Calculated properties

- copper cadmium tin selenide (Pmm2, #25): PBEsol density of states within about 0.2 eV of the Fermi level 0.098 states/eV per atom
- CrTa2S6 (P-31m, #162): rev-vdW-DF2 density of states within about 0.2 eV of the Fermi level 0.241 states/eV per atom, spin polarisation near the Fermi level -84.58 %, largest spin moment on one atom 2.249 μB
- Pd2Pt6Si (Immm): r2SCAN density of states within about 0.2 eV of the Fermi level 0.987 states/eV per atom
- AlFeOsTi (F-43m, #216): r2SCAN density of states within about 0.2 eV of the Fermi level 0.649 states/eV per atom, mean Fermi velocity 2.667 10⁵ m/s, spin polarisation near the Fermi level -87.04 %, largest spin moment on one atom 1.431 μB, orbital moment of the most magnetic element 0.093 μB
- L12 Cu3Au (Pm-3m): r2SCAN-L density of states within about 0.2 eV of the Fermi level 0.296 states/eV per atom
- Sn3CoBa (I4mm, #107), applied [110]–[001] shear of +3.6%: r2SCAN density of states within about 0.2 eV of the Fermi level 0.492 states/eV per atom, energy relative to the unstrained cell 3.156 meV/atom, shear stress 1.109 GPa
- SnIn2Pd3Cu3Sb (Pm, #6): LDA density of states within about 0.2 eV of the Fermi level 0.294 states/eV per atom
- Cu3Co2 (R-3m, #166): HSE12s density of states within about 0.2 eV of the Fermi level 0.369 states/eV per atom, spin polarisation near the Fermi level -40.88 %, largest spin moment on one atom 2.016 μB